Simulation summary

compound & symmetry & functional & result \\
\hline
MnPtCd & Imm2, no. 44 & r2SCAN meta-GGA & formation energy -0.41 eV per atom \\
Lu2ZrN2(10-12) & P-3m1, no. 164 & r2SCAN+rVV10 & specific surface energy 1.55 J m⁻² \\
Re25Ge4(310) & I-43m, no. 217 & r2SCAN meta-GGA & specific surface energy 2.72 J m⁻² \\
Mo8Re4CdSb2 & I4/mmm & r2SCAN meta-GGA & atomic volume 17.9 Å³ per atom \\